With DD-PBE0 on HSE06 geometries, we obtain for Ni substituting for Ga in β-Ga$_2$O$_3$ (charge -1, spin 1, on the Ga site with 6 O at a mean 2.00 Å, about Cs symmetry, nucleus: Ga with 6 O at 1.90 to 2.12 Å, 3.02 Å from the atom with the most spin, mean of 2 alike) (remark: the isotropic part lacks core polarization) an isotropic ⁶⁹Ga hyperfine coupling a of -6.18 MHz and an axial ⁶⁹Ga hyperfine coupling b (A∥ = a + 2b) of 0.52 MHz.
Calculations on B on Si's site next to C on N's site in β-Si3N4 [P63/m] (charge +1, spin 1/2, on the N site with 3 Si at a mean 1.73 Å, about C1 symmetry, nucleus: C with 1 N at 1.54 Å and 2 Si at 1.88 Å, part of the defect and with the most spin) with DFT-HSE06 yield an isotropic ¹³C hyperfine coupling a of 139 MHz, an axial ¹³C hyperfine coupling b (A∥ = a + 2b) of 71.2 MHz, a net spin on the atom (in its Voronoi cell) of 0.746 electrons, a net s spin on the atom (in its PAW sphere) of 0.033 electrons and a net p spin on the atom (in its PAW sphere) of 0.392 electrons.
Calculations on Cu2As [P4/nmm] with DFT-PBEsol (remark: not checked against measurements) yield an electron-phonon coupling constant λ of 0.427, a transport electron-phonon coupling constant λ_tr (along a) of 0.471, a transport electron-phonon coupling constant λ_tr (along c) of 0.413 and a logarithmic average phonon energy ω_log of 10.9 meV.
With r2SCAN+rVV10, we obtain for a parallel bilayer of WSe2 with its upper layer shifted 5/12 of the cell's long diagonal from AbA AbA stacking (under a vertical pressure of 1 GPa, sites lettered from the bottom, anions in capitals, AbA BcB is at 1/3) (remark: not checked against measurements) an energy (enthalpy) relative to AbA BcB stacking of 11.50 meV per unit cell, an interlayer spacing between the facing atomic planes of 3.212 Å and an electrostatic potential step (vacuum above minus below) of -39.9 mV.
With rev-vdW-DF2, we obtain for the band of the bend of OH bonded to two Hf (the higher in wavenumber of 2 such; one mode per cell) at the reacting site before the step O-H* + SiMe3Cl → O-SiMe3* + HCl on hydroxylated (-111) face of monoclinic-phase HfO$_2$ with singly coordinated OH at 2.3 nm⁻² and bridging OH at 2.3 nm⁻² (cell area 1.3 nm²) (remark: such values missed their lab check in r2SCAN+rVV10) a harmonic wavenumber of 1080 cm-1.
With DFT-r2SCAN, we obtain for Na substituting for Al in YAG (Y$_3$Al$_5$O$_{12}$) (Wyckoff 16a site, 6-fold coordinated by O, mean neighbour distance 1.92 Å) a unpaired electrons (charge 0) of 0.0.
With DFT-r2SCAN, we obtain for an O atom (bonded to 1 In, 1 Ga and 1 Zn; 3.02 Å from the defect) at an O vacancy holding one H (charge +1; as H on metal; the missing O was bonded to 1 Ga and 3 Zn; nearest metals Zn at 1.8 Å, Zn at 1.9 Å, Zn at 2.3 Å, Ga at 2.8 Å and Zn at 3.3 Å) in amorphous indium gallium zinc oxide with an atomic ratio of In:Ga:Zn = 1:3:6 (remark: such values missed their lab check; a learned potential made the glass) a quadrupole coupling C_Q of ¹⁷O of 5.27 MHz and a field-gradient asymmetry η of 0.39.
With DFT-r2SCAN, we obtain for Mo at the (20-21)[1-210] symmetric tilt grain boundary in hcp Ru (substituting for Ru 3.5 Å from the boundary plane, one solute atom per 0.72 nm²) (remark: this method missed its lab check) a segregation energy from a substitutional site in bulk Ru (negative if bound) of -0.05 eV.
Calculations on the reaction HfCl4 → HfCl3* + Cl* at a full inhibitor layer of HCOOH (bound by HCOOH → CHO2* + ½ H2; 7.4 per nm²), less one molecule per cell, on bare W(110) (1.48 nm² cell, gas at 10 Pa) with transition-state theory on optB88-vdW//r2SCAN+rVV10 (remark: not checked against measurements; the product can fall back, so it assumes a further step that takes 1 s; with estimated vibrations) yield a log10 of the net rate per site in s⁻¹, ignoring competing reactions (150 °C) of -11.6, a log10 of the net rate per site in s⁻¹, ignoring competing reactions (250 °C) of -9.3 and a log10 of the net rate per site in s⁻¹, ignoring competing reactions (350 °C) of -8.4.
With DFT-r2SCAN, we obtain for F substituting for O paired with an Al monovacancy in α-Al$_2$O$_3$ [R-3c] (charge state -2) a Bader charge of Al (one atom 0.9 Å from the defect's centre) of 2.51 e, a Bader charge of O (mean over 2 atoms 1.5 Å from the defect's centre) of -1.67 e, a Bader charge of O (one atom 2.1 Å from the defect's centre) of -1.67 e, a Bader charge of O (one atom 2.2 Å from the defect's centre) of -1.67 e, a Bader charge of O (mean over 2 atoms 2.6 Å from the defect's centre) of -1.67 e and a Bader charge of Al (one atom 2.8 Å from the defect's centre) of 2.52 e.
With DFT-r2SCAN, we obtain for fluorine interstitial (F_i) in a-In-Ga-Zn-O with In:Ga:Zn = 2:1:1 (site-averaged, E$_F$ at the CBM, relative to ½F$_2$) (remark: a learned potential made the glass; not checked against measurements) a formation energy (charge -1) of -3.02 eV.
Calculations on Sn substituting for Zn in zinc blende ZnS (spin magnetic moments of 1 and 0 μB in charge states +1 and 0, respectively) with DD-r2SCAN (remark: such barriers missed their lab check, and real ones can be far lower) yield a classical capture barrier from the configuration-coordinate curves (electron capture at charge +1) of 1.44 eV, a Marcus capture barrier (electron capture at charge +1) of 0.57 eV, a classical capture barrier from the configuration-coordinate curves (hole capture at charge 0) of 1.20 eV and a Marcus capture barrier (hole capture at charge 0) of 0.83 eV.
Calculations on a free-standing 0.47 nm diameter [110] nanowire of NiAl [Pm-3m] (6 atoms per repeat, as Al3Ni3) with RPBE on rescaled r2SCAN geometries (remark: not checked against measurements) yield an excess energy over the bulk crystal (0 K) of 1.325 eV/atom and an excess energy per nominal surface area (0 K) of 2.05 J/m².
With HSE06-D3(BJ)//r2SCAN+rVV10, we obtain for the reaction HfCl4 → HfCl3* + Cl* on hydroxylated (0001) surface of hexagonal La$_2$O$_3$ with 10.0 OH groups per nm² (1.20 nm² supercell) (remark: r2SCAN+rVV10 missed its lab check on barriers; other bonds change too; the slab has a lower form; the surface has many forms, and lower ones may exist) a transition-state energy (relative to the separated reactants) of -3.56 eV.
With rev-vdW-DF2, we obtain for breakdown of Ti(HI)(NH)I$_2$ already adsorbed on N/Ti-terminated TiN(100) into Ti(NH)I$_2$* and HI* (remark: this method puts whole depositions too far uphill) a reaction energy (each species adsorbed separately) of 0.07 eV.
Calculations on Mg substituting for Si in 4H-SiC (4H polytype, charge -1, spin 1/2, on the quasi-cubic site of Si, about Cs symmetry, nucleus: C with 3 Si at 1.85 to 1.86 Å and 1 Mg at 2.18 Å, with the most spin) with r2SCAN on HSE06 geometries (remark: in a test radical the isotropic part was over 25% off the all-electron value) yield an isotropic ¹³C hyperfine coupling a of 72.0 MHz and an axial ¹³C hyperfine coupling b (A∥ = a + 2b) of 45.9 MHz.
With DFT-HSE06, we obtain for P42/nmc tetragonal HfO$_2$ containing 9.38% yttrium and 9.38% phosphorus on the metal sites (zero external stress, random alloy modelled by one Hf$_{26}$Y$_3$P$_3$O$_{64}$ SQS) (remark: the same calculation in r2SCAN+rVV10 missed its lab check; the tetragonal cell is distorted, and is tetragonal only on average; the cell is held, and may deform if free) a mean static permittivity (at fixed strain) of 31.1, a lowest principal static permittivity (at fixed strain) of 24.1, a middle principal static permittivity (at fixed strain) of 28.8 and a highest principal static permittivity (at fixed strain) of 40.4.
With ωB97M-V/SMD//B3LYP-D4, we obtain for the 2nd intermediate of Si-O scission in SiO$_2$ wet etching (etchant NH$_3$, water solvent, cluster model Si(OH)F$_2$-OSiH$_3$) (3 further explicit waters, etchant at 1 mol/L, associative path; at this point: adduct) a Si-O Wiberg bond order (bond to the leaving group) of 0.58, an intrinsic atomic orbital charge on the central Si of 1.90 e, an intrinsic atomic orbital charge on the leaving O of -1.04 e and a Si-N Wiberg bond order (new bond) of 0.44.
With HSE06 on r2SCAN geometries, we obtain for an O atom (bonded to 2 In and 1 Zn at 1.94 to 2.17 Å) in a-InGaZnO$_4$ (pristine structure from quench run 1) (remark: such values missed their lab check; a learned potential made the glass) a quadrupole coupling C_Q of ¹⁷O of 4.84 MHz.
Calculations on an In atom (bonded to 5 O and 1 H; to 5 O without the defect; 1.92 Å from the defect) at interstitial H (charge -1; as H on metal; nearest metals In at 1.9 Å, In at 1.9 Å, Zn at 2.7 Å, In at 3.2 Å and In at 3.3 Å) in amorphous indium gallium zinc oxide with an atomic ratio of In:Ga:Zn = 3:2:1 with DFT-r2SCAN (remark: such values missed their lab check, which had only other elements; a learned potential made the glass; usually not the lowest form at this charge) yield a quadrupole coupling C_Q of ¹¹⁵In of 191 MHz and a field-gradient asymmetry η of 0.53.
Calculations on an O atom (bonded to 1 In, 1 Ga and 2 Zn; 3.05 Å from the defect) at interstitial H (charge -1; as H on metal; nearest metals Zn at 1.9 Å, In at 1.9 Å, Ga at 2.6 Å, In at 2.8 Å and Zn at 2.8 Å) in amorphous In-Ga-Zn oxide (In:Ga:Zn = 1:3:2) with LAK on r2SCAN geometries (remark: such values missed their lab check; a learned potential made the glass; usually not the lowest form at this charge; includes a lasting rearrangement of the glass) yield a quadrupole coupling C_Q of ¹⁷O of 2.25 MHz.
With DFT-r2SCAN, we obtain for interstitial H in amorphous In-Ga-Zn oxide (In:Ga:Zn = 2:3:1) (mean over O sites bonded to 2 In + 1 Zn) (remark: a learned potential made the glass; not checked against measurements) an energy relative to the average O site (charge +1) of -0.31 eV.
Calculations on an O atom (bonded to 4 In; 3.42 Å from the defect) at an O vacancy (charge +2; the missing O was bonded to 3 In and 1 Zn; nearest metals In at 2.4 Å, In at 2.6 Å, Zn at 2.6 Å, In at 2.7 Å and In at 3.3 Å) in amorphous indium gallium zinc oxide with an atomic ratio of In:Ga:Zn = 4:1:1 with LAK on r2SCAN geometries (remark: such values missed their lab check; a learned potential made the glass) yield a quadrupole coupling C_Q of ¹⁷O of 1.76 MHz.
With r2SCAN + Boltzmann transport with a constant mean free path, we obtain for Sc$_3$Cu$_4$Si$_4$ [Immm] (r²SCAN geometry, a < b < c setting) (remark: not checked against measurements) a transverse orbital magnetoresistance Δρ/ρ (averaged over three axes, with field times mean free path at 100 T nm) of 1.2 %, a transverse orbital magnetoresistance Δρ/ρ (averaged over three axes, with field times mean free path at 1000 T nm) of 30 %, a longitudinal orbital magnetoresistance Δρ/ρ (averaged over three axes, with field times mean free path at 100 T nm) of 0.37 % and a longitudinal orbital magnetoresistance Δρ/ρ (averaged over three axes, with field times mean free path at 1000 T nm) of 5.8 %.
Calculations on the first transition state in the aqueous cleavage of the Si-O bond of Si(OH)3-OSiH3 (a cluster model of SiO2) by acid hydrolysis with H3O⁺ (3 further explicit waters, etchant at 1 mol/L, associative path; at this point: Si-O forms and H transfer) with B3LYP-D4/C-PCM yield a Si-O distance (bond to the leaving group) of 1.799 Å, a magnitude of the imaginary frequency of 264 cm-1, a Si-O distance (forming bond) of 2.013 Å and an angle between the forming bond and the bond to the leaving group of 179 degrees.
Calculations on a Si atom (bonded to 1 H at 1.47 Å, 2 O at 1.62 to 1.63 Å and 1 Si at 2.33 Å; 1.4 Å into the amorphous SiO2 from the interface) in a stack of SiO2 on Si0.75Ge0.25(110) strained to Si with HSE06 ΔSCF (remark: atoms' shifts narrowly missed their lab check; one small model of the interface; the frozen core made Si's shifts 12% too large in test molecules; includes this model's interface dipole) yield a core-level Si 2p binding-energy shift (relative to the mean line inside the Si0.75Ge0.25) of 1.90 eV.
Calculations on Y on Al's site in a stack of amorphous Al$_2$O$_3$ between Mo(110) electrodes (2.7 Å from the outer electrode plane, interface 1, nearest neighbours 4 O, 8.9×10¹³ per cm²) with LAK (remark: one site in one model; includes a wider rearrangement of the stack; not checked against measurements) yield a formation energy at the electrode's Fermi level (against hcp Y and fcc Al) of -0.80 eV.
With DFT-HSE06, we obtain for (Cl_S–V_S) pair, both in one S plane, in free-standing trigonal-prismatic (2H) monolayer WS$_2$ (remark: a lower bound, as the guest's own compounds aren't counted; not checked against measurements) a formation energy when neutral (W-rich, with Cl from Cl2 gas) of 1.59 eV and a formation energy when neutral (S-rich, with Cl from Cl2 gas) of 4.33 eV.
With ωB97M-V//r2SCAN+rVV10, we obtain for CO2 adsorbed on Si(111), with one H on each top Si atom (coverage 0.87 per nm², intact) (remark: not checked against measurements) an adsorption energy (negative if bound) of -0.15 eV.
With r2SCAN with a full core hole, we obtain for an O atom (neighbours Ga at 1.85 Å (which has 4 O), Zn at 1.99 Å (5 O), In at 2.19 Å (6 O)) in amorphous indium gallium zinc oxide with an atomic ratio of In:Ga:Zn = 2:1:2 (melt-quench model no. 3, without defects, 1 eV smearing, energy calibration from the experimental ZnO peak position) (remark: such values missed their lab check; a learned potential made the glass) an onset of the O K-edge absorption (where the cross-section reaches 0.25 Mb) of 531.93 eV, a centroid of the O K-edge absorption (over 528 to 548 eV) of 538.43 eV, a peak energy of the O K-edge absorption (1st of 3 peaks) of 536.1 eV, a peak energy of the O K-edge absorption (2nd of 3 peaks) of 538.6 eV and a peak energy of the O K-edge absorption (3rd of 3 peaks) of 544.6 eV.
With DD-PBE0, we obtain for interstitial O in amorphous In-Ga-Zn oxide (In:Ga:Zn = 4:2:3) (at a site where it rests at charge 0 as a peroxide ion, with O bonded to Ga at 1.89 Å, Zn at 2.09 Å, and O bonded to Ga at 2.05 Å, Zn at 2.25 Å, In at 2.40 Å, Fermi level at the conduction band minimum, against ½O2) (remark: a learned potential made the glass; not checked against measurements, and a related check on crystals missed; one site in one model) a formation energy (charge 0) of 0.84 eV and a formation energy (charge -2) of -1.02 eV.
With r2SCAN + SOC + Boltzmann transport with a constant mean free path, we obtain for Ca$_5$Ag$_3$ [I4/mcm] (r2SCAN-relaxed structure) (remark: the same calculation in r2SCAN missed its lab check) an apparent carrier density from the size of the mean Hall coefficient at 295 K of 1.19 ×10²² cm⁻³ and a Hall mobility at 295 K per nm of mean free path of 2.44 cm²/(V s).